First-principles data

- Y₄Ti₃SnO₁₄ (R-3m): r²SCAN computed Eg^dir (with SOC) 3.50 eV
- Li₂ThI₆ (P-31c): r2SCAN+rVV10 computed Eg^dir (with SOC) 3.16 eV
- PbAu₂F₈ (I422): r²SCAN computed Eg^dir (with SOC) 2.42 eV
- Tl₃ScSb₂Te₆ (C2/m): r2SCAN+rVV10 computed Eg^dir (with SOC) 0.71 eV
- Ra2ZnBi2 (Ibam): r2SCAN+rVV10 computed Eg^dir (with SOC) 0.19 eV
- CsNaHg₂I₆ (R-3): r2SCAN+rVV10 computed Eg^dir (with SOC) 2.29 eV
- TlCdAsTe₃ (P2₁/m): r2SCAN+rVV10 computed Eg^dir (with SOC) 0.93 eV
- TlMgGaF₆ (Imma): r²SCAN computed Eg^dir (with SOC) 5.57 eV
- Mg₄ReN₅ (I4): r²SCAN computed Eg^dir (with SOC) 1.53 eV
- Bi₂MgPdO₆ (P2₁/c): r²SCAN computed Eg^dir (with SOC) 1.28 eV
- RbBa₃TaO₆ (R-3c): r²SCAN computed Eg^dir (with SOC) 4.07 eV
- BiCuPtSe₃ (P2₁2₁2₁): r²SCAN computed Eg^dir (with SOC) 0.36 eV
- Ra₄PbTe₅ (I4/mmm): r2SCAN+rVV10 computed Eg^dir (with SOC) 1.07 eV
- KPbBrF₂ (Cmcm): r²SCAN computed Eg^dir (with SOC) 4.19 eV
- Ba₃SnI₂ (C2/m): r2SCAN+rVV10 computed Eg^dir (with SOC) 0.31 eV
- NaScSn₂Cl₈ (P2/m): r2SCAN+rVV10 computed Eg^dir (with SOC) 2.74 eV
- CsPaV2O8 (P-3m1): r²SCAN computed Eg^dir (with SOC) 3.46 eV
- RbNaPbCl6 (P312): r2SCAN+rVV10 computed Eg^dir (with SOC) 2.20 eV
- Ge₃TeSe₂ (Cmc2₁): r2SCAN+rVV10 computed Eg^dir (with SOC) 0.54 eV
- NaBaAgSnSe₄ (I-4): r2SCAN+rVV10 computed Eg^dir (with SOC) 1.54 eV
- NaHgAuS2 (Pccm): r2SCAN+rVV10 computed Eg^dir (with SOC) 2.11 eV
- half-Heusler VCoSn (F-43m): r²SCAN computed Eg^dir (with SOC) 1.33 eV
- CsTlV₂O₆ (C2/c): r²SCAN computed Eg^dir (with SOC) 3.14 eV
- AuAlS₂ (C2/c): r²SCAN computed Eg^dir (with SOC) 1.44 eV